Compound & Space group & Case & Theory & Hole effective mass (harmonic mean over directions) [m_e] & Strain energy per atom [meV atom⁻¹] & avg. in-plane stress (+ = tension) [GPa] \\
\hline
Hf3ZrO8 & P-42m & -0.75% biaxial strain in the (001) plane & PBE & 1.294 & 2.194 & -4.176 \\